Calculated properties

We ran r2SCAN on the thulium manganese germanide TmMnGe [P-62m, hexagonal] and found that its ΔH<sub>f</sub> is -0.70 eV/atom.